Calculated properties

Task: estimate the r2SCAN result for ScBiO2 (space group R-3m, no. 166).
Answer: electronic density of states near the Fermi level (within about 0.2 eV) 0.112 states/eV per atom

Task: estimate the rMS-RPBEl result for Hf4Pt3Co (space group Pm, no. 6).
Answer: electronic density of states near the Fermi level (within about 0.2 eV) 0.560 states/eV per atom

Task: estimate the LDA result for Mo3Nb (space group Cmcm) (remark: doubtful).
Answer: electronic density of states near the Fermi level (within about 0.2 eV) 0.478 states/eV per atom

Q: What does LAK give for TiNbSn2As2 (space group P4mm, no. 99) (biaxial ε_∥ = +1.5%, (001) plane)?
A: The electronic density of states near the Fermi level (within about 0.2 eV) is 0.318 states/eV per atom.